Simulation summary

[r²SCAN+rVV10] monoclinic Y₆GaTe₃S₂ in C2/m: ε2 at 0.5 eV excluding the intraband (Drude) term = 17, ε2 at 0.75 eV excluding the intraband (Drude) term = 5.9, ε2 at 1 eV excluding the intraband (Drude) term = 5.8, ε2 at 1.25 eV excluding the intraband (Drude) term = 9.3, ε2 at 1.5 eV excluding the intraband (Drude) term = 13, ε2 at 2 eV excluding the intraband (Drude) term = 8.0
[r²SCAN] orthorhombic Ti₃MoIr₂ in Cmmm: ε2 at 3 eV excluding the intraband (Drude) term = 19, ε2 at 5 eV excluding the intraband (Drude) term = 14
[r²SCAN] hexagonal Sc₃Pd₂CuAl₃ in P-62m: ε2 at 0.5 eV excluding the intraband (Drude) term = 25, ε2 at 0.75 eV excluding the intraband (Drude) term = 24, ε2 at 1 eV excluding the intraband (Drude) term = 36, ε2 at 1.25 eV excluding the intraband (Drude) term = 34, ε2 at 1.5 eV excluding the intraband (Drude) term = 30, ε2 at 2 eV excluding the intraband (Drude) term = 25
[r²SCAN] tetragonal SrZn₄Si₃ in P4/mmm: ε2 at 3 eV excluding the intraband (Drude) term = 24, ε2 at 5 eV excluding the intraband (Drude) term = 6.6
[r²SCAN] monoclinic Ni₃Pt₄B₂ in C2/m: ε2 at 0.5 eV excluding the intraband (Drude) term = 106, ε2 at 0.75 eV excluding the intraband (Drude) term = 70, ε2 at 1 eV excluding the intraband (Drude) term = 48, ε2 at 1.25 eV excluding the intraband (Drude) term = 36, ε2 at 1.5 eV excluding the intraband (Drude) term = 30, ε2 at 2 eV excluding the intraband (Drude) term = 18
[r²SCAN] orthorhombic PdPt₆Zn₅ in Immm: ε2 at 3 eV excluding the intraband (Drude) term = 12, ε2 at 5 eV excluding the intraband (Drude) term = 6.6
[r²SCAN] RhPt5Zn4 in P4/mmm: ε2 at 3 eV excluding the intraband (Drude) term = 12, ε2 at 5 eV excluding the intraband (Drude) term = 6.1
[r²SCAN] monoclinic YMgRhSi₂ in C2/m: ε2 at 3 eV excluding the intraband (Drude) term = 13, ε2 at 5 eV excluding the intraband (Drude) term = 8.5
[r²SCAN] rhombohedral La₂MgAl₃ in R-3m: ε2 at 3 eV excluding the intraband (Drude) term = 12, ε2 at 5 eV excluding the intraband (Drude) term = 6.5
[r²SCAN] tetragonal ScTiRh₄Al₂ in P4/mmm: ε2 at 0.5 eV excluding the intraband (Drude) term = 12, ε2 at 0.75 eV excluding the intraband (Drude) term = 13, ε2 at 1 eV excluding the intraband (Drude) term = 20, ε2 at 1.25 eV excluding the intraband (Drude) term = 25, ε2 at 1.5 eV excluding the intraband (Drude) term = 22, ε2 at 2 eV excluding the intraband (Drude) term = 20
[r²SCAN] Y2Sc2Si2N in I4/mmm: ε2 at 0.5 eV excluding the intraband (Drude) term = 29, ε2 at 0.75 eV excluding the intraband (Drude) term = 20, ε2 at 1 eV excluding the intraband (Drude) term = 18, ε2 at 1.25 eV excluding the intraband (Drude) term = 14, ε2 at 1.5 eV excluding the intraband (Drude) term = 14, ε2 at 2 eV excluding the intraband (Drude) term = 17
[r²SCAN] tetragonal YScNi₂B₂C₂ in P4mm: ε2 at 0.5 eV excluding the intraband (Drude) term = 15, ε2 at 0.75 eV excluding the intraband (Drude) term = 21, ε2 at 1 eV excluding the intraband (Drude) term = 20, ε2 at 1.25 eV excluding the intraband (Drude) term = 23, ε2 at 1.5 eV excluding the intraband (Drude) term = 22, ε2 at 2 eV excluding the intraband (Drude) term = 21
[r²SCAN] La2NiRu2 in Immm: ε2 at 0.5 eV excluding the intraband (Drude) term = 53, ε2 at 0.75 eV excluding the intraband (Drude) term = 30, ε2 at 1 eV excluding the intraband (Drude) term = 27, ε2 at 1.25 eV excluding the intraband (Drude) term = 25, ε2 at 1.5 eV excluding the intraband (Drude) term = 27, ε2 at 2 eV excluding the intraband (Drude) term = 31
[r²SCAN] orthorhombic Y₆Rh₂Ga in Immm: ε2 at 0.5 eV excluding the intraband (Drude) term = 55, ε2 at 0.75 eV excluding the intraband (Drude) term = 42, ε2 at 1 eV excluding the intraband (Drude) term = 36, ε2 at 1.25 eV excluding the intraband (Drude) term = 30, ε2 at 1.5 eV excluding the intraband (Drude) term = 27, ε2 at 2 eV excluding the intraband (Drude) term = 19
[r²SCAN] La2Ga2Si in C2/m: ε2 at 3 eV excluding the intraband (Drude) term = 13, ε2 at 5 eV excluding the intraband (Drude) term = 8.2
[r²SCAN] orthorhombic CaMg₁₄Al in Amm2: ε2 at 3 eV excluding the intraband (Drude) term = 3.4, ε2 at 5 eV excluding the intraband (Drude) term = 0.92
[r²SCAN] hexagonal Hf₅NiSn₃ in P6₃/mcm: ε2 at 3 eV excluding the intraband (Drude) term = 14, ε2 at 5 eV excluding the intraband (Drude) term = 11
[r²SCAN] orthorhombic CoNiZn₂ in Cmmm: ε2 at 0.5 eV excluding the intraband (Drude) term = 29, ε2 at 0.75 eV excluding the intraband (Drude) term = 31, ε2 at 1 eV excluding the intraband (Drude) term = 33, ε2 at 1.25 eV excluding the intraband (Drude) term = 32, ε2 at 1.5 eV excluding the intraband (Drude) term = 28, ε2 at 2 eV excluding the intraband (Drude) term = 20
[r²SCAN] tetragonal HfNi₅Ge in P4/mmm: ε2 at 0.5 eV excluding the intraband (Drude) term = 15, ε2 at 0.75 eV excluding the intraband (Drude) term = 20, ε2 at 1 eV excluding the intraband (Drude) term = 26, ε2 at 1.25 eV excluding the intraband (Drude) term = 37, ε2 at 1.5 eV excluding the intraband (Drude) term = 47, ε2 at 2 eV excluding the intraband (Drude) term = 33
[r²SCAN] orthorhombic MgAu₃Sn in Pmmn: ε2 at 3 eV excluding the intraband (Drude) term = 7.7, ε2 at 5 eV excluding the intraband (Drude) term = 4.6
[r²SCAN] tetragonal Pd₄Si in P4/nbm: ε2 at 3 eV excluding the intraband (Drude) term = 10, ε2 at 5 eV excluding the intraband (Drude) term = 6.1
[r²SCAN] monoclinic CaY₂Zr₃N₆ in C2/m: ε2 at 0.5 eV excluding the intraband (Drude) term = 9.0, ε2 at 0.75 eV excluding the intraband (Drude) term = 3.2, ε2 at 1 eV excluding the intraband (Drude) term = 1.7, ε2 at 1.25 eV excluding the intraband (Drude) term = 1.0, ε2 at 1.5 eV excluding the intraband (Drude) term = 0.65, ε2 at 2 eV excluding the intraband (Drude) term = 0.44
[r²SCAN] cubic YScAg₂ in Fm-3m: ε2 at 3 eV excluding the intraband (Drude) term = 5.6, ε2 at 5 eV excluding the intraband (Drude) term = 5.7
[r²SCAN] orthorhombic Y₃Ru₃Zn₈ in Immm: ε2 at 0.5 eV excluding the intraband (Drude) term = 95, ε2 at 0.75 eV excluding the intraband (Drude) term = 72, ε2 at 1 eV excluding the intraband (Drude) term = 57, ε2 at 1.25 eV excluding the intraband (Drude) term = 43, ε2 at 1.5 eV excluding the intraband (Drude) term = 31, ε2 at 2 eV excluding the intraband (Drude) term = 21
[r²SCAN] Rh2Zn5Ga in Pbam: ε2 at 0.5 eV excluding the intraband (Drude) term = 108, ε2 at 0.75 eV excluding the intraband (Drude) term = 46, ε2 at 1 eV excluding the intraband (Drude) term = 34, ε2 at 1.25 eV excluding the intraband (Drude) term = 19, ε2 at 1.5 eV excluding the intraband (Drude) term = 11, ε2 at 2 eV excluding the intraband (Drude) term = 7.8
[r²SCAN] tetragonal NiCuSn in P4₂/mmc: ε2 at 0.5 eV excluding the intraband (Drude) term = 24, ε2 at 0.75 eV excluding the intraband (Drude) term = 25, ε2 at 1 eV excluding the intraband (Drude) term = 21, ε2 at 1.25 eV excluding the intraband (Drude) term = 12, ε2 at 1.5 eV excluding the intraband (Drude) term = 6.9, ε2 at 2 eV excluding the intraband (Drude) term = 12
[r²SCAN] tetragonal Sc₃Ag₂ in I4/mmm: ε2 at 0.5 eV excluding the intraband (Drude) term = 82, ε2 at 0.75 eV excluding the intraband (Drude) term = 36, ε2 at 1 eV excluding the intraband (Drude) term = 26, ε2 at 1.25 eV excluding the intraband (Drude) term = 15, ε2 at 1.5 eV excluding the intraband (Drude) term = 14, ε2 at 2 eV excluding the intraband (Drude) term = 13
[r²SCAN] monoclinic Hf₂CuGa₃ in Cm: ε2 at 0.5 eV excluding the intraband (Drude) term = 49, ε2 at 0.75 eV excluding the intraband (Drude) term = 36, ε2 at 1 eV excluding the intraband (Drude) term = 33, ε2 at 1.25 eV excluding the intraband (Drude) term = 23, ε2 at 1.5 eV excluding the intraband (Drude) term = 21, ε2 at 2 eV excluding the intraband (Drude) term = 17
[r²SCAN] tetragonal Y₂Rh₃PtSi₄ in P-4m2: ε2 at 0.5 eV excluding the intraband (Drude) term = 73, ε2 at 0.75 eV excluding the intraband (Drude) term = 59, ε2 at 1 eV excluding the intraband (Drude) term = 38, ε2 at 1.25 eV excluding the intraband (Drude) term = 24, ε2 at 1.5 eV excluding the intraband (Drude) term = 17, ε2 at 2 eV excluding the intraband (Drude) term = 13
[r²SCAN] tetragonal Zr₃RhZn₂ in P4/mmm: ε2 at 3 eV excluding the intraband (Drude) term = 10, ε2 at 5 eV excluding the intraband (Drude) term = 9.4
[r²SCAN] tetragonal ScPd₅Al₂ in I4/mmm: ε2 at 0.5 eV excluding the intraband (Drude) term = 30, ε2 at 0.75 eV excluding the intraband (Drude) term = 35, ε2 at 1 eV excluding the intraband (Drude) term = 27, ε2 at 1.25 eV excluding the intraband (Drude) term = 31, ε2 at 1.5 eV excluding the intraband (Drude) term = 26, ε2 at 2 eV excluding the intraband (Drude) term = 22
[r²SCAN] monoclinic Pd₇Bi₃ in C2/m: ε2 at 3 eV excluding the intraband (Drude) term = 11, ε2 at 5 eV excluding the intraband (Drude) term = 7.4